Simulation summary

At the PBEsol level, diffusion of the pair of substitutional Mo and a vacancy on Si sites along the (131) twin boundary in C54 TiSi2 (with a the shortest axis and c the longest) (remark: not checked against measurements) shows a point-defect segregation energy from bulk TiSi2 (negative if exothermic) of -1.73 eV.